First-principles data

crystal & space group & case & theory & remark & γ (relative to bulk and molecular H₂) [J m-2] \\
\hline
α-germanium & - & (001) surface plane, 4.3 Å film, hydrogen-capped & RPBE & doubtful: it includes the strain energy of another functional's geometry & 0.666 \\
ordered Si₀.₅Ge₀.₅ & No. 166 & (11-20) surface plane, 7.9 Å film, hydrogen-capped & DFT-PBEsol & - & 0.254 \\
3C-SiC & F-43m & (110) surface, 12.4 Å film, hydrogen-capped & PBEsol+D3 & doubtful: it includes the strain energy of another functional's geometry & 0.036 \\
R8 elemental silicon & - & (10-11) surface plane, 19.8 Å film, hydrogen-capped & PET-OMat-S (machine-learned potential) & - & 0.047 \\